Calculations on EuRh2 (space group Fd-3m) with r²SCAN yield a net magnetic moment of 2.11 μB/atom.

Calculations on Cu2(OH)3Cl (space group P21/m) with r2SCAN+rVV10 yield a net magnetic moment of 0.00 μB/atom.

With r2SCAN+rVV10, we obtain for orthorhombic Br3 Cs1 Ti1 (space group Cmcm) a net magnetic moment of 0.00 μB/atom.

Calculations on orthorhombic BiOF (bismuthyl fluoride) (space group Pbcm) with HSE06 yield a net magnetic moment of 0.00 μB/atom.